First-principles data

Calculations on tetragonal HfO2:Ti (P42/nmc, Ti at 6.25% of cations) (clamped to the polar phase's (001) plane at -1% biaxial strain, in its own lowest orientation, one quasi-random Hf30Ti2O64 cell) with GGA-PBEsol (remark: the same calculation in r2SCAN+rVV10 missed its lab check; the tetragonal cell is distorted, and is tetragonal only on average) yield an energy relative to the polar Pca21 film of 54.0 meV per formula unit.
Calculations on ZrO2, polar orthorhombic phase (Pca21) (clamped to the polar phase's (111) plane at -3% biaxial strain, in its own lowest orientation) with r²SCAN (remark: not checked against measurements) yield an energy relative to the polar Pca21 film of -0.8 meV per formula unit.
Calculations on monoclinic (P21/c) HfO2 (clamped to the polar phase's (111) plane at +3% biaxial strain, in its own lowest orientation) with r2SCAN+rVV10 (remark: not checked against measurements) yield an energy relative to the polar Pca21 film of -53.2 meV per formula unit.
With GGA-PBEsol, we obtain for antipolar orthorhombic (Pbca) ZrO2 with Ti on 6.25% of the cation sites (clamped to the polar phase's (111) plane at -2% biaxial strain, in its own lowest orientation, one quasi-random Zr30Ti2O64 cell) (remark: not checked against measurements) an energy relative to the polar Pca21 film of -17.6 meV per formula unit.
With r²SCAN, we obtain for ZrO2:Ba (3.12 cat%) in the monoclinic P21/c phase with compensating V_O on 1.56% of sites (clamped to the polar phase's (001) plane at -3% biaxial strain, in its own lowest orientation, one quasi-random Zr31BaO63 cell) (remark: not checked against measurements) an energy relative to the polar Pca21 film of -26.9 meV per formula unit.
Calculations on Hf0.5Zr0.5O2, polar orthorhombic phase (Pca21) (clamped to the polar phase's (001) plane at -2% biaxial strain, in its own lowest orientation, one quasi-random Hf16Zr16O64 cell) with GGA-PBEsol (remark: not checked against measurements) yield an energy relative to the polar Pca21 film of -22.6 meV per formula unit.
With GGA-PBEsol, we obtain for antipolar o-HfO2 (Pbca) with 3.12% Mg cation substitution compensated by 1.56% vacancies on the O sublattice (clamped to the polar phase's (001) plane at -1% biaxial strain, in its own lowest orientation, one quasi-random Hf31MgO63 cell) (remark: not checked against measurements) an energy relative to the polar Pca21 film of -18.6 meV per formula unit.
With LDA, we obtain for polar orthorhombic (Pca21) Hf0.5Zr0.5O2 with La on 6.25% of the cation sites and compensating vacancies on 1.56% of the O sites (clamped to the polar phase's (001) plane at +1% biaxial strain, in its own lowest orientation, one quasi-random Hf15Zr15La2O63 cell) (remark: not checked against measurements) an energy relative to the polar Pca21 film of -5.2 meV per formula unit.
Calculations on monoclinic P21/c ZrO2 doped with 6.25% Ce on the cation sites (clamped to the polar phase's (001) plane at -1% biaxial strain, in its own lowest orientation, one quasi-random Zr30Ce2O64 cell) with LDA (remark: not checked against measurements) yield an energy relative to the polar Pca21 film of -15.4 meV per formula unit.
Calculations on Al-doped Pbcn HfO2 (6.25 cat.% Al) with compensating O vacancies on 1.56% of O sites (clamped to the polar phase's (001) plane at -3% biaxial strain, in its own lowest orientation, one quasi-random Hf30Al2O63 cell) with r²SCAN (remark: not checked against measurements) yield an energy relative to the polar Pca21 film of -53.6 meV per formula unit.
With GGA-PBEsol, we obtain for antipolar o-Hf0.5Zr0.5O2 (Pbca) with 6.25% Gd cation substitution compensated by 1.56% vacancies on the O sublattice (clamped to the polar phase's (111) plane at +3% biaxial strain, in its own lowest orientation, one quasi-random Hf15Zr15Gd2O63 cell) (remark: not checked against measurements) an energy relative to the polar Pca21 film of -10.8 meV per formula unit.
With r2SCAN+rVV10, we obtain for antipolar orthorhombic (Pbca) ZrO2 with Gd on 6.25% of the cation sites and compensating vacancies on 1.56% of the O sites (clamped to the polar phase's (001) plane at +2% biaxial strain, in its own lowest orientation, one quasi-random Zr30Gd2O63 cell) (remark: not checked against measurements) an energy relative to the polar Pca21 film of -18.1 meV per formula unit.